First-principles data

formula	space group	system	experimental value	functional	result
Lu3BO12C3	R-3c, rhombohedral	-	-	DFT (r2SCAN)	density 5.40 g/cm^3; energy above the convex hull of competing phases 31 meV atom⁻¹; atomisation energy per atom 6.60 eV per atom
CrTlO3	Pnma, orthorhombic	-	-	DFT (r2SCAN)	density 9.13 g/cm^3; energy above the convex hull of competing phases 146 meV atom⁻¹; atomisation energy per atom 4.39 eV per atom
Pd3CaSi2	P6/mmm, hexagonal	-	-	DFT-PBEsol	density 6.88 g/cm^3; density of states at the Fermi level 0.49 per eV per atom
InPt2Y2	P4/mbm, tetragonal	-	-	DFT (r2SCAN)	density 10.31 g/cm^3; energy above the convex hull of competing phases 31 meV atom⁻¹; atomisation energy per atom 5.59 eV per atom; density of states at the Fermi level 0.59 per eV per atom
In4MgNa2	R-3m, rhombohedral	-	-	DFT (r2SCAN)	density 4.88 g/cm^3; atomisation energy per atom 2.03 eV per atom; density of states at the Fermi level 0.352 per eV per atom
Si4O7S	R3m, rhombohedral	-	-	r²SCAN+rVV10	density 1.56 g/cm^3; energy above the convex hull of competing phases 68 meV atom⁻¹; atomisation energy per atom 6.22 eV per atom
TaSeS	P6_3mc, hexagonal	-	-	DFT (r2SCAN)	density 7.47 g/cm^3; energy above the convex hull of competing phases 14 meV atom⁻¹; atomisation energy per atom 5.54 eV per atom; density of states at the Fermi level 0.57 per eV per atom
K3Ta3O12B2	P-62m, hexagonal	-	density = 5.61 g/cm³ (single crystal, measured density)	DFT (r2SCAN)	density 5.54 g/cm^3; energy above the convex hull of competing phases -17 meV atom⁻¹; atomisation energy per atom 6.51 eV per atom
ordered CsBr0.5Cl2.5	P2_1/m, monoclinic	-	-	r²SCAN+rVV10	density 3.26 g/cm^3; energy above the convex hull of competing phases 6 meV atom⁻¹; atomisation energy per atom 2.53 eV per atom
Sc2PtKTe6	R-3m, rhombohedral	-	-	rev-vdW-DF2	density 6.28 g/cm^3; energy above the convex hull of competing phases 16 meV atom⁻¹; density of states at the Fermi level 0.25 per eV per atom
TiBeB	P-6m2	-	-	DFT (r2SCAN)	density 3.86 g/cm^3; atomisation energy per atom 5.47 eV per atom; density of states at the Fermi level 0.345 per eV per atom
Tl2Sb	Pnma, orthorhombic	without spin polarization	-	DFT (r2SCAN)	density 9.17 g/cm^3; atomisation energy per atom 2.24 eV per atom; density of states at the Fermi level 0.302 per eV per atom